{"formula": "Cd2Hg2SSeTe2", "sg": "Amm2", "xc": "mBEEF", "enthalpy of mixing ΔH_mix from the Amm2 end members Hg4SSeTe2 and Cd4SSeTe2 [meV/atom]": 4.611}